First-principles data

| Compound | Space group | System | Theory | Remark | Result |
|---|---|---|---|---|---|
| alpha-aluminium oxide | - | interstitial Pt (Pt_i), net spin 1 μB at charge -1 and 0 μB at charge -2, in a metastable form at charge -2 | HISS | one charge is never the lowest (negative U); such values missed their lab check | emission FWHM at 0 K for electron capture in charge state -1 0.55 eV; spectral width of the emission at T = 0 K (h⁺ capture, initial q = -2) 0.59 eV |
| 4H-carborundum | P6_3mc | F–vacancy complex (FC–VC), on the quasi-cubic site of C and the quasi-cubic site of C, net spin 0 μB at charge +3 and 1 μB at charge +2, in a metastable form at charge +3 | DD-r²SCAN | such values missed their lab check | emission FWHM at 0 K for electron capture in charge state +3 0.41 eV |
| baddeleyite-type hafnium dioxide | - | Nb–H complex (Nb_Hf–H_i), net spin 0 μB at charge 0 and 1 μB at charge -1 | HISS | such values missed their lab check | emission FWHM at 0 K for electron capture in charge state 0 0.56 eV |
| alpha-gallium(III) nitride | - | Ca–P complex (CaGa–PN), net spin 1 μB at charge 0 and 0 μB at charge -1 | hybrid DFT (HSE06) | the pair isn't bound at some charges; such values missed their lab check | emission FWHM at 0 K for electron capture in charge state 0 0.37 eV; spectral width of the emission at T = 0 K (h⁺ capture, initial q = -1) 0.34 eV |